Crystal, System, Method, Remark, Segregation energy from the same sort of site in bulk NiAl (negative if bound) at the most stable site [eV]
Σ9 (221)[11̄0] symmetric tilt CSL boundary in a bicrystal of CsCl-type NiAl with fluorine in interstitial boundary sites, boundary loaded with 1.35 solute atoms per nm², RPBE, not checked against measurements; a lower structure may exist, -2.11